DFT results

crystal & case & method & remark & initial-state O 1s core-level binding energy shift relative to the O average in the defect-free film [eV] & change in the atom's initial-state O 1s binding energy on introducing the defect [eV] \\
\hline
amorphous InGaZnO4 of low density (4.75 g/cm³) & O atom (bonded to 1 In, 1 Ga and 2 Zn; 3.39 Å from the defect) at an O vacancy holding two H (charge 0; as two H on metals; the missing O was bonded to 1 Ga and 2 Zn; nearest metals Ga at 1.8 Å, Zn at 2.0 Å, Zn at 2.8 Å, In at 2.9 Å and Ga at 3.7 Å) & r²SCAN & not checked against measurements; a learned potential made the glass; with the core hole its sign may differ & 0.28 & 0.07 \\